First-principles data

ordered CuAlTe0.5S1.5 [C2] (at 600 K) was studied in r²SCAN, where its cubic anharmonicity of the forces at classical thermal amplitudes as a percentage of the harmonic term equals 29, its percent of heat-carrying phonon scattering due to four-phonon processes equals 22 and its percentage contribution of tunneling to thermal conductivity equals 7.